Calculated properties

## ZrNbSi (zirconium niobium silicide) (space group #129)
r²SCAN results
formation energy from the elements: -0.80 eV atom⁻¹

## Co-Ni-Ga compound CoNiGa₂ (space group #225)
r²SCAN results
formation energy from the elements: -0.28 eV atom⁻¹